one potassium atom on an unsupported 1H-MoS<sub>2</sub> monolayer with two neighbouring sulfur vacancies on the upper side by rev-vdW-DF2 on r²SCAN+rVV10 geometries (remark: the same calculation in r2SCAN+rVV10 missed its lab check) → binding energy at the global-minimum site with respect to the free atom, positive if bound 2.70 eV, ΔE<sub>TS</sub> for atom permeation, referenced to the gas-phase atom 6.48 eV, ΔE<sub>min</sub> (ref. adatom on pristine sheet) -1.09 eV, energy of the penetration transition state referenced to the adatom on the pristine sheet 8.09 eV
single Cu atom on S-deficient freestanding monolayer 1T-TiS<sub>2</sub>, with a closest pair of S atoms removed from the top and bottom surfaces by RPBE on r²SCAN+rVV10 geometries (remark: the same calculation in r2SCAN+rVV10 missed its lab check; includes a lasting relaxation of the sheet; the empty opening is metastable) → binding energy at the global-minimum site with respect to the free atom, positive if bound 2.58 eV, ΔE<sub>TS</sub> for atom permeation, referenced to the gas-phase atom -1.55 eV, ΔE<sub>min</sub> (ref. adatom on pristine sheet) -0.03 eV, energy of the penetration transition state referenced to the adatom on the pristine sheet 1.00 eV
Ru single atom + V_S(top) + V_S(bottom), same column, in free-standing 1H-TaS<sub>2</sub> monolayer by r²SCAN+rVV10 on rev-vdW-DF2 geometries (remark: this method missed its lab check; noisy, as this method makes the sheet falsely magnetic) → binding energy at the global-minimum site with respect to the free atom, positive if bound 6.96 eV, ΔE<sub>TS</sub> for atom permeation, referenced to the gas-phase atom -4.78 eV, ΔE<sub>min</sub> (ref. adatom on pristine sheet) -2.53 eV, energy of the penetration transition state referenced to the adatom on the pristine sheet -0.34 eV
Cu (Fm-3m), Mg-H pair (Mg on Cu's site and interstitial H), 108-site supercell, 2.02 Å apart, sharing 4 host neighbours, H beside 5 Cu by PBEsol on rescaled r²SCAN geometries (remark: not checked against measurements) → binding energy (positive for attraction) -0.019 eV
single Au adatom on a free-standing pristine 1T-PtS<sub>2</sub> monolayer by RPBE on r²SCAN+rVV10 geometries (remark: the same calculation in r2SCAN+rVV10 missed its lab check) → binding energy at the global-minimum site with respect to the free atom, positive if bound 0.51 eV, ΔE<sub>TS</sub> for atom permeation, referenced to the gas-phase atom 1.94 eV
one tungsten atom on an unsupported 1H-MoS<sub>2</sub> monolayer with two neighbouring sulfur vacancies on the upper side by r²SCAN+rVV10 (remark: this method missed its lab check; a lower state that displaces an atom of the sheet isn't counted) → binding energy at the global-minimum site with respect to the free atom, positive if bound 5.67 eV, energy at the most stable site relative to bulk W 2.69 eV, ΔE<sub>min</sub> (ref. adatom on pristine sheet) -3.74 eV
single Cu atom on freestanding monolayer 1H-MoSe<sub>2</sub> with a V_Mo defect by r²SCAN+rVV10 (remark: this method missed its lab check) → binding energy at the global-minimum site with respect to the free atom, positive if bound 5.40 eV, ΔE<sub>TS</sub> for atom permeation, referenced to the gas-phase atom -5.17 eV, energy at the most stable site relative to bulk Cu -1.26 eV, transition-state energy for passing through the sheet, relative to bulk Cu -1.04 eV, ΔE<sub>min</sub> (ref. adatom on pristine sheet) -3.78 eV, energy of the penetration transition state referenced to the adatom on the pristine sheet -3.55 eV
single Na atom on freestanding monolayer 1H-WSe<sub>2</sub> with a V_W defect by HSE06+rVV10 on r²SCAN+rVV10 geometries (remark: the same calculation in r2SCAN+rVV10 missed its lab check) → binding energy at the global-minimum site with respect to the free atom, positive if bound 2.94 eV, ΔE<sub>TS</sub> for atom permeation, referenced to the gas-phase atom -1.79 eV, ΔE<sub>min</sub> (ref. adatom on pristine sheet) -2.21 eV, energy of the penetration transition state referenced to the adatom on the pristine sheet -1.06 eV
one Sc atom on free-standing pristine monolayer 1T-PtSe2 by rev-vdW-DF2 on r²SCAN+rVV10 geometries (remark: the same calculation in r2SCAN+rVV10 missed its lab check) → binding energy at the global-minimum site with respect to the free atom, positive if bound 5.60 eV
one Sn atom on free-standing monolayer 1H-MoS2 with one Mo vacancy by HSE06+rVV10 on r²SCAN+rVV10 geometries (remark: the same calculation in r2SCAN+rVV10 missed its lab check) → binding energy at the global-minimum site with respect to the free atom, positive if bound 6.67 eV, ΔE<sub>TS</sub> for atom permeation, referenced to the gas-phase atom -4.33 eV, ΔE<sub>min</sub> (ref. adatom on pristine sheet) -5.51 eV, energy of the penetration transition state referenced to the adatom on the pristine sheet -3.17 eV
single Ta atom on suspended monolayer h-BN with a B monovacancy, 6% biaxial tension applied by r²SCAN+rVV10 (remark: this method missed its lab check) → binding energy at the global-minimum site with respect to the free atom, positive if bound 12.65 eV, ΔE<sub>TS</sub> for atom permeation, referenced to the gas-phase atom -12.62 eV, energy at the most stable site relative to bulk Ta -4.35 eV, transition-state energy for passing through the sheet, relative to bulk Ta -4.32 eV
one Pt atom on free-standing monolayer 1T-PtSe2 with one Se vacancy in the upper face by RPBE on r²SCAN+rVV10 geometries (remark: the same calculation in r2SCAN+rVV10 missed its lab check) → binding energy at the global-minimum site with respect to the free atom, positive if bound 4.66 eV, ΔE<sub>TS</sub> for atom permeation, referenced to the gas-phase atom -1.75 eV, ΔE<sub>min</sub> (ref. adatom on pristine sheet) -2.08 eV, energy of the penetration transition state referenced to the adatom on the pristine sheet 0.83 eV
single H atom on pristine freestanding graphene by r²SCAN+rVV10 (remark: barely checked against measurements) → adsorption energy E<sub>ads</sub> at the most favourable site (referenced to the free atom, positive means bound) 0.85 eV, energy relative to ½ H2 (at its deepest site) 1.48 eV
single Zn atom on S-deficient freestanding monolayer 1T-HfS<sub>2</sub>, with a closest pair of S atoms removed from the top and bottom surfaces by r²SCAN+rVV10 (remark: this method missed its lab check) → binding energy at the global-minimum site with respect to the free atom, positive if bound 1.14 eV, ΔE<sub>TS</sub> for atom permeation, referenced to the gas-phase atom -0.26 eV, energy at the most stable site relative to bulk Zn 0.54 eV, transition-state energy for passing through the sheet, relative to bulk Zn 1.43 eV, ΔE<sub>min</sub> (ref. adatom on pristine sheet) -0.96 eV, energy of the penetration transition state referenced to the adatom on the pristine sheet -0.07 eV
Al (aluminum) (Fm-3m, #225), complex of two copper atoms replacing two aluminum atoms, 108-site supercell, pair separation 4.01 Å, lattice-site separation 3.99 Å, 4 common host neighbors by r2SCAN (remark: this method missed its lab check on indium's pairs in Cu and Ag; may not be converged with the k-mesh) → binding energy (positive for attraction) 0.005 eV
lone Al atom on free-standing graphene with a triangular tetravacancy (central C and its three neighbours missing) singly H-terminated at its 6 rim sites by rev-vdW-DF2 on r²SCAN+rVV10 geometries (remark: the same calculation in r2SCAN+rVV10 missed its lab check) → binding energy at the global-minimum site with respect to the free atom, positive if bound 2.05 eV, ΔE<sub>TS</sub> for atom permeation, referenced to the gas-phase atom -0.72 eV, ΔE<sub>min</sub> (ref. adatom on pristine sheet) -0.91 eV, energy of the penetration transition state referenced to the adatom on the pristine sheet 0.43 eV
one Ru atom on suspended single-layer 1H-MoS<sub>2</sub> with two adjacent S2 double vacancies, each an empty column by r²SCAN+rVV10 (remark: this method missed its lab check) → binding energy at the global-minimum site with respect to the free atom, positive if bound 5.06 eV, ΔE<sub>TS</sub> for atom permeation, referenced to the gas-phase atom -3.67 eV, energy at the most stable site relative to bulk Ru 1.61 eV, transition-state energy for passing through the sheet, relative to bulk Ru 3.01 eV, ΔE<sub>min</sub> (ref. adatom on pristine sheet) -2.21 eV, energy of the penetration transition state referenced to the adatom on the pristine sheet -0.81 eV
single Cd atom on freestanding pristine monolayer 1H-MoSe<sub>2</sub> by rev-vdW-DF2 on r²SCAN+rVV10 geometries (remark: the same calculation in r2SCAN+rVV10 missed its lab check) → binding energy at the global-minimum site with respect to the free atom, positive if bound 0.17 eV, ΔE<sub>TS</sub> for atom permeation, referenced to the gas-phase atom 5.32 eV
one Ti atom on free-standing monolayer 1H-MoS2 with O in place of both S atoms of one column by r²SCAN+rVV10 (remark: this method missed its lab check; a lower state that displaces an atom of the sheet isn't counted) → binding energy at the global-minimum site with respect to the free atom, positive if bound 3.38 eV, energy at the most stable site relative to bulk Ti 1.50 eV, ΔE<sub>min</sub> (ref. adatom on pristine sheet) -0.94 eV
single Y adatom on a free-standing pristine 1T-PtS<sub>2</sub> monolayer by HSE06+rVV10 on r²SCAN+rVV10 geometries (remark: the same calculation in r2SCAN+rVV10 missed its lab check) → binding energy at the global-minimum site with respect to the free atom, positive if bound 6.25 eV, ΔE<sub>TS</sub> for atom permeation, referenced to the gas-phase atom -3.15 eV
single Fe adatom on a free-standing pristine 1T-PtS<sub>2</sub> monolayer by rev-vdW-DF2 on r²SCAN+rVV10 geometries (remark: the same calculation in r2SCAN+rVV10 missed its lab check) → binding energy at the global-minimum site with respect to the free atom, positive if bound 3.17 eV, ΔE<sub>TS</sub> for atom permeation, referenced to the gas-phase atom -1.40 eV
Li adatom on free-standing 1H-MoS<sub>2</sub> monolayer with a MoS_6 vacancy, one Mo removed with all six nearest S by rev-vdW-DF2 on r²SCAN+rVV10 geometries (remark: the same calculation in r2SCAN+rVV10 missed its lab check; the empty opening is metastable) → binding energy at the global-minimum site with respect to the free atom, positive if bound 3.30 eV, ΔE<sub>TS</sub> for atom permeation, referenced to the gas-phase atom -3.24 eV, ΔE<sub>min</sub> (ref. adatom on pristine sheet) -1.58 eV, energy of the penetration transition state referenced to the adatom on the pristine sheet -1.51 eV
single Cr atom on freestanding monolayer 1H-TaS<sub>2</sub> with a V_Ta defect by r²SCAN+rVV10 on rev-vdW-DF2 geometries (remark: this method missed its lab check; noisy, as this method makes the sheet falsely magnetic) → binding energy at the global-minimum site with respect to the free atom, positive if bound 8.38 eV, ΔE<sub>min</sub> (ref. adatom on pristine sheet) -5.31 eV
one cobalt atom on an unsupported 1H-WS<sub>2</sub> monolayer with two neighbouring sulfur vacancies on the upper side by r²SCAN+rVV10 (remark: this method missed its lab check) → binding energy at the global-minimum site with respect to the free atom, positive if bound 3.79 eV, ΔE<sub>TS</sub> for atom permeation, referenced to the gas-phase atom -0.45 eV, energy at the most stable site relative to bulk Co 1.11 eV, transition-state energy for passing through the sheet, relative to bulk Co 4.44 eV, ΔE<sub>min</sub> (ref. adatom on pristine sheet) -1.64 eV, energy of the penetration transition state referenced to the adatom on the pristine sheet 1.69 eV
single Hf atom on freestanding pristine graphene by HSE06+rVV10 on r²SCAN+rVV10 geometries (remark: the same calculation in r2SCAN+rVV10 missed its lab check) → binding energy at the global-minimum site with respect to the free atom, positive if bound 1.62 eV, ΔE<sub>TS</sub> for atom permeation, referenced to the gas-phase atom 5.22 eV
single W atom on free-standing graphene with a single C vacancy (biaxial tension, 4%) by RPBE on r²SCAN+rVV10 geometries (remark: the same calculation in r2SCAN+rVV10 missed its lab check) → binding energy at the global-minimum site with respect to the free atom, positive if bound 8.81 eV, ΔE<sub>TS</sub> for atom permeation, referenced to the gas-phase atom -5.88 eV, ΔE<sub>min</sub> (ref. adatom on pristine sheet) -8.51 eV, energy of the penetration transition state referenced to the adatom on the pristine sheet -5.58 eV
Ru (ruthenium metal) (P6<sub>3</sub>/mmc, #194), substitutional-interstitial Ti-C pair (Ti on the Ru site), 4.52 Å pair in a 96-site cell, 1 host atom common to both first shells, C–Ru coordination number 6 by r2SCAN (remark: not checked against measurements; may not be converged with the k-mesh) → binding energy (positive for attraction) 0.050 eV
single Pt atom on S-deficient freestanding monolayer 1T-SnS<sub>2</sub>, with a closest pair of S atoms removed from the top and bottom surfaces by rev-vdW-DF2 on r²SCAN+rVV10 geometries (remark: the same calculation in r2SCAN+rVV10 missed its lab check) → binding energy at the global-minimum site with respect to the free atom, positive if bound 6.18 eV, ΔE<sub>TS</sub> for atom permeation, referenced to the gas-phase atom -4.79 eV, ΔE<sub>min</sub> (ref. adatom on pristine sheet) -1.20 eV, energy of the penetration transition state referenced to the adatom on the pristine sheet 0.19 eV
single Nb adatom on a free-standing pristine GaS monolayer by r²SCAN+rVV10 (remark: this method missed its lab check; a lower state that displaces an atom of the sheet isn't counted) → binding energy at the global-minimum site with respect to the free atom, positive if bound 3.18 eV, energy at the most stable site relative to bulk Nb 3.58 eV
single K adatom on a free-standing pristine hexagonal SiO<sub>2</sub> bilayer by RPBE on r²SCAN+rVV10 geometries (remark: the same calculation in r2SCAN+rVV10 missed its lab check) → binding energy at the global-minimum site with respect to the free atom, positive if bound 0.08 eV, ΔE<sub>TS</sub> for atom permeation, referenced to the gas-phase atom 1.51 eV
1H-MoSe<sub>2</sub> monolayer, free-standing, with one top-side Se point vacancy and one Rh atom by r²SCAN+rVV10 (remark: this method missed its lab check) → binding energy at the global-minimum site with respect to the free atom, positive if bound 4.82 eV, ΔE<sub>TS</sub> for atom permeation, referenced to the gas-phase atom -1.53 eV, energy at the most stable site relative to bulk Rh 0.96 eV, transition-state energy for passing through the sheet, relative to bulk Rh 4.26 eV, ΔE<sub>min</sub> (ref. adatom on pristine sheet) -2.13 eV, energy of the penetration transition state referenced to the adatom on the pristine sheet 1.17 eV
Ir (iridium) (Fm-3m, #225), N–N interstitial–interstitial complex, 108-atom host supercell, solutes separated by 2.21 Å, 2 host atoms adjacent to both, 4 iridium atoms around each nitrogen by RPBE on rescaled r²SCAN geometries (remark: not checked against measurements; the interaction reaches far, so further shells and periodic images may matter) → binding energy (positive for attraction) -0.442 eV